formula & symmetry & system & theory & remark & result \\
\hline
La4PSe3 & I4/mmm & - & HSE12s & - & density of electronic states g(E) within roughly 0.4 eV on either side of the Fermi level 0.386 states/eV per atom \\
TaW6 & R-3 & - & HSE06 & - & density of electronic states g(E) within roughly 0.2 eV on either side of the Fermi level 0.291 states/eV per atom \\
Na10SrSn12 & I-43m & neutral Na-on-Sn antisite, 46-atom cell & r²SCAN & doubtful: the result may have an error that comes from the set-up or the analysis & maximum site-projected spin moment 0.108 Bohr magnetons \\
ZrIrCoZn & F-43m & (110) surface plane, 8.7 Å thick & r²SCAN & - & mean NN distance 2.571 Å; geometric slab thickness excluding atomic radii 6.963 Å; closest atom–atom distance 2.511 Å \\
YCo$_4$Sn$_2$Ge$_4$ & I-42m & - & OFR2 & - & density of electronic states g(E) within roughly 0.4 eV on either side of the Fermi level 0.490 states/eV per atom \\
CaNi$_4$Ge$_6$ & I-42m & (001) surface plane, 13.1 Å thick & r²SCAN+rVV10 & - & vacuum work function 4.5 eV \\
PdCuGaO$_4$ & Imma & neutral missing gallium atom, calculated in a cell of 28 atoms & r²SCAN & - & total magnetization of the cell 3 Bohr magnetons; maximum site-projected spin moment 0.534 Bohr magnetons \\
D019 Mn3Ga & P63/mmc & V substituting for Ga, 1 in 6 & LDA & not the ground state; doubtful: it includes the strain energy of another functional's geometry & substitution energy E$_{sub}$ 1.5 eV \\
Tl2GeSe3 & P-1 & V substituting for Ge, 1 in 6 & r²SCAN+rVV10 & - & total magnetization of the cell 1 Bohr magnetons; maximum site-projected spin moment 1.030 Bohr magnetons \\
Tl$_2$Cu$_2$ZrS$_4$ & C2/m & neutral sulfur-on-copper antisite defect, 27 atoms per supercell, pure elements as reference & PET-OMat-S (machine-learned potential) & - & defect formation enthalpy ΔH$_f$ 1.4 eV \\
CaZn$_2$Sb$_2$ & Amm2 & (010) surface plane, 12.9 Å thick & r²SCAN & doubtful: it includes the strain energy of another functional's geometry & surface energy per unit area 0.5 J/m^2 \\
TlNi$_3$O$_6$ & C2/m & (010) surface plane, 4.2 Å thick & HSE06 & doubtful: it includes the strain energy of another functional's geometry & surface energy per unit area 1.1 J/m^2 \\